Formula & Case & Theory & Remark & Result \\
\hline
a-Si$_{3}$N$_{4}$ with 4.3 NH$_{2}$/nm² and 4.3 NH/nm² & surface N atom (bonded to 2 H, and to C of the adsorbate; 0.9 Å above the adsorbate-free surface's top heavy atom) beside reacted CO2 (turned into CH2NO2 (with NH2 from the slab, on Si)), coverage 0.86 per nm² & PBEsol ΔSCF on r²SCAN+rVV10 geometries & its lab check passed, but had no case like this; one small patch, and a learned potential made the glass; the surface is metastable, as it has a lower form; other products may be lower & N 1s BE (vs. E$_{vac}$ of the adsorbate-free surface, one-point calibration to experiment) 404.91 eV; N 1s chemical shift referenced to the substrate's own N 1s line 3.75 eV \\
α-cristobalite SiO$_{2}$(101) with a surface NH$_{2}$ density of 4.9 nm⁻² & N atom (in C9H24HfN3; bonded to 2 C and Hf; one of 2 alike) of the adsorbed product of the step N-H* + Hf(NEtMe)4 → N-Hf(NEtMe)3* + HNEtMe, coverage 0.61 per nm² & PBEsol ΔSCF on r²SCAN+rVV10 geometries & its lab check passed, but had no case like this; one of several forms of this termination; the surface is metastable, as it has a lower form; the product may have lower forms & N 1s BE (vs. E$_{vac}$ of the adsorbate-free surface, one-point calibration to experiment) 401.87 eV \\